Calculated properties

## Sn at the Σ3 (111)[1-10] symmetric tilt grain boundary in bcc Mo, substituting for Mo, 2.91 solute atoms per nm²
r2SCAN meta-GGA results
shortest Sn–Mo interatomic distance: 2.89 angstrom
Sn solute Bader net charge: -0.18 e
solute-induced expansion normal to the boundary (relative to the clean boundary): 0.12 angstrom